DFT results

Task: estimate the RPBE on rescaled r²SCAN geometries result for a free-standing 5.1 nm thick (0001) film of Ti [P6_3/mmc] (22-layer slab) (remark: functionals differ widely on its moments).
Answer: maximum atomic magnetic moment 0.71 μ_B, lowest signed atom-resolved magnetic moment (positive along the largest moment) -0.71 μ_B and Σμ_i over all atoms in the 22-atom cell 0.00 μ_B